crystal	theory	remark	index of refraction at 633 nm
amorphous In36Sn35Si29 oxide	r²SCAN with HSE06's shift	a learned potential made the glass	1.901